DFT results

## Mo2 N1 Ta1 (I4/mmm, no. 139), spin-restricted
DFT (r2SCAN) results
volume: 13.5 Å³ per atom

## Be2 Cu1 Ni2 Y1 (Cmmm, no. 65)
DFT (PBEsol) results
volume: 12.3 Å³ per atom